DFT results

Calculations on Ba1 Bi1 La1 O6 Sr1 [#8] (constrained to the BaSrLaTaO₆ lattice) with B1WC yield a theoretical band gap of 3.72 eV.